Computed values

NH3 on acac-precovered Mo(110) (2.3 acac/nm²), 1.75 nm² cell, acac: acetylacetonate | optB88-vdW//rev-vdW-DF2 (remark: the same calculation in rev-vdW-DF2 missed its lab check on clean surfaces; the layer has a lower arrangement that the search missed) | adsorption energy (negative if bound): -1.14 eV